Computed values

compound; symmetry; system; theory; remark; result; experiment
La2CoNiCu2Si4; P2_1/m, #11; (2,2) superlattice; r2SCAN; -; N(E) within ~0.4 eV of EF 0.483 states/eV per atom; -
WPt2Pd2; C2/m, #12; -; TPSS; doubtful: it includes the strain energy of another functional's geometry; enthalpy of formation -0.2 eV atom⁻¹; -
NbMoS4; R3m, #160; (2,2) superlattice; r2SCAN+D3(BJ); -; volume per atom 18 Å³ per atom; -
CrMoP2; P-3m1; 3 + 3 superlattice; r2SCAN-L; -; calculated energy gap 0.0 eV; -
RuBC; Pmm2, #25; (1,1) superlattice; HSE06; -; N(E) within ~0.4 eV of EF 0.440 states/eV per atom; -
MgPd3; Pmmn, #59; -; EAM (force field); -; volume per atom 16 Å³ per atom; -
Pb3SnSe2S2; Pmm2, #25; (1,1) superlattice; mBJ; doubtful; orientationally averaged effective hole mass (harmonic average) 0.171 m_0; -
MnFeCo6Ga4; Cmmm, #65; (1,1) superlattice; LDA; -; "N(E) within ~0.4 eV of EF 0.727 states/eV per atom; degree of spin polarisation around EF 6.00 %; largest local magnetic moment (spin contribution) 2.815 Bohr magnetons"; -
MgVIrZn; F-43m; -; SG4; -; "strong-absorption onset (α = 10 μm⁻¹) 0.716 eV; reflectance (589 nm) 58.34 %; 589 nm refractive index 2.775; optical extinction coefficient at a wavelength of 589 nm 3.521; 193 nm refractive index 1.310; optical extinction coefficient at a wavelength of 193 nm 1.909"; -
NbVRe2B4; Amm2, #38; -; PET-OMAD-S (machine-learned potential); -; "arithmetic mean of the Voigt and Reuss shear moduli 162.8 GPa; VRH Young's modulus 410.6 GPa; highest Γ-point phonon frequency of the simulation cell 795.6 cm⁻¹; Voigt-Reuss-Hill Poisson ratio ν_VRH 0.261; polycrystalline P-wave velocity 6.555 km/s; transverse acoustic velocity vT in polycrystalline form 3.727 km/s"; -
Ag2SnP2; P-3m1, #164; -; MS2; doubtful: it includes the strain energy of another functional's geometry; enthalpy of formation 0.2 eV atom⁻¹; -
BaSr2TeSeS; P1, #1; (1,1) superlattice; MACE-MPA-0+D3(BJ) (machine-learned potential); -; "arithmetic mean of the Voigt and Reuss shear moduli 25.20 GPa; VRH Young's modulus 62.44 GPa; highest Γ-point phonon frequency of the simulation cell 201.4 cm⁻¹; Voigt-Reuss-Hill Poisson ratio ν_VRH 0.239; polycrystalline P-wave velocity 3.996 km/s; transverse acoustic velocity vT in polycrystalline form 2.341 km/s"; -
AgFeCl3I; P1, #1; -; MACE-MPA-0 (machine-learned potential); -; enthalpy of formation -0.7 eV atom⁻¹; -
LiPdAu; P-4m2, #115; (2,2) superlattice; BLYP; -; N(E) within ~0.4 eV of EF 0.399 states/eV per atom; -
Ta2VMn; P4/mmm; -; revTPSS; -; N(E) within ~0.4 eV of EF 0.898 states/eV per atom; -
Hf3Zr3GeBi2; P-6, #174; (1,1) superlattice; r2SCAN; -; N(E) within ~0.4 eV of EF 0.704 states/eV per atom; -
ordered LaZr0.5Ti0.5Si0.5Ge0.5; P222_1, #17; (1,1) superlattice; r2SCAN; -; volume per atom 24 Å³ per atom; -
EuAgAs; P6_3/mmc, #194; -; SOGGA11; -; "degree of spin polarisation around EF 97.29 %; largest local magnetic moment (spin contribution) 6.539 Bohr magnetons"; -
BaCaZrPbO6; C2/m, #12; (2,2) superlattice; r2SCAN; -; electron effective mass m* 0.50 m_0; -
Co4NiPt; Pmn2_1, #31; (2,2) superlattice; SevenNet-0 (machine-learned potential); -; "arithmetic mean of the Voigt and Reuss shear moduli 54.97 GPa; VRH Young's modulus 151.1 GPa; highest Γ-point phonon frequency of the simulation cell 249.3 cm⁻¹; Voigt-Reuss-Hill Poisson ratio ν_VRH 0.374; polycrystalline P-wave velocity 4.863 km/s; transverse acoustic velocity vT in polycrystalline form 2.180 km/s"; -
Ni2AlSiGe2; P1, #1; -; LDA; -; calculated energy gap 0.0 eV; -
NiPtAuZn; P4/mmm, #123; (1,1) superlattice; PBEsol; -; calculated energy gap 0.0 eV; -
hexagonal HfB2; -; -; PET-OMat-S (machine-learned potential); -; enthalpy of formation -1.0 eV atom⁻¹; formation enthalpy -334.7 kJ/mol (hexagonal, 298 K)
TaMoV2C2; Pm; -; PET-OMat-S (machine-learned potential); -; enthalpy of formation -0.4 eV atom⁻¹; -